1. Ir Σ5 (001) twist GB (fcc) with S, areal solute density 1/0.74 nm⁻²: RPBE (remark: the same calculation in r2SCAN missed its lab check) segregation energy from a substitutional site in bulk Ir (negative if bound) (most stable site) -1.54 eV